underdense amorphous InGaZnO4 of density 5.24 g/cm³, H atom (of a hydroxyl; nearest O at 0.978 and 1.82 Å; its O has Zn at 1.97 Å (which has 5 O), In at 2.14 Å (6 O)) at interstitial H (charge -1; as a hydroxyl; nearest metals Zn at 2.5 Å, In at 2.7 Å, In at 2.9 Å, Zn at 3.0 Å and In at 3.4 Å) by r²SCAN (remark: such values missed their lab check, which had only other elements; a learned potential made the glass; the structure isn't a minimum in HSE06; it may ionize in a larger cell; metals trap two of the electrons, and in HSE06 such forms are almost never as stable as charge +1) → quadrupole coupling C_Q of ²H 0.252 MHz, field-gradient asymmetry η 0.08